formula & symmetry & system & method & remark & Debye characteristic temperature from elastic data [K] \\
\hline
Ag$_{2}$CdSiSe$_{3}$Te & Cm, #8 & at 0.5 GPa & DFT (PBEsol) & - & 181.0 \\
BaCa2Al & Cmcm & - & HSE06 hybrid DFT & - & 212.0 \\
K$_{2}$ScH$_{5}$ & P4/mmm, #123 & - & DFT (PBEsol) & - & 318.0 \\
CrCo$_{5}$ & P4/mmm, #123 & - & MACE-MPA-0 (machine-learned potential) & - & 509.9 \\
CsHg$_{2}$GaTe$_{4}$ & I222, #23 & lattice parameters set to CsHg$_{2}$InTe$_{4}$ values & DFT (PBEsol) & - & 101.4 \\
Nb2WHfO8 & Cmmm & - & r2SCAN meta-GGA & - & 528.7 \\
Ag$_{7}$Pt & C2/m, #12 & - & DFT (PBEsol) & - & 238.5 \\
YFeZn$_{5}$ & P4/mmm, #123 & - & MACE-MPA-0 (machine-learned potential) & not the ground state & 282.6 \\
TiTa & Pmmn, #59 & - & HSE06 hybrid DFT & - & 301.8 \\
PbZnOTe & P6$_{3}$mc, #186 & - & DFT (PBEsol) & - & 200.3 \\
Fe$_{2}$NiZnC & P4/mmm, #123 & - & DFT (PBEsol) & - & 530.8 \\
Na$_{2}$ScSbSe$_{4}$ & P2/m, #10 & - & r2SCAN meta-GGA & - & 285.6 \\
HfRu$_{2}$Cu & P4/mmm, #123 & - & DFT (PBEsol) & - & 369.4 \\
MoMnFeZn & F$\bar{4}$3m, #216 & lattice parameters set to MoMnFeAl values & DFT (PBEsol) & - & 463.3 \\
Al$_{4}$NP$_{2}$As & Pmm2, #25 & - & GFN1-xTB (tight binding) & - & 442.5 \\
Pt$_{7}$Co & I4/mmm, #139 & - & MACE-MPA-0 (machine-learned potential) & not the ground state & 263.2 \\